{"compound": "baddeleyite-type HfO2", "system": "substitutional Al on the Hf site paired with substitutional Ta on the Hf site, charge -1, spin 1/2, about C1 symmetry, nucleus: Hf with 7 O at 2.03 to 2.25 Å, 3.38 Å from the atom with the most spin", "method": "DFT-HSE06", "remark": "hardly checked against measurements for such a metal; the isotropic part lacks core polarization", "¹⁷⁷Hf isotropic hyperfine parameter a_iso [MHz]": 23.7, "axial part (A∥ − A_iso)/2 of the ¹⁷⁷Hf hyperfine tensor [MHz]": -0.48}